First-principles data

Formula & Symmetry & System & Method & Remark & Hole capture barrier E_b (classical, CCD, initial charge state q = +2) [eV] & Marcus barrier for hole capture in charge state +2 [eV] \\
\hline
monoclinic HfO2 & P21/c & Au(i) center, net spin 0 μB at charge +3 and 1 μB at charge +2 & DFT-HSE06 & one charge is never the lowest (negative U); the host also self-traps holes; such barriers missed their lab check, and real ones can be far lower & 0.18 & 0.12 \\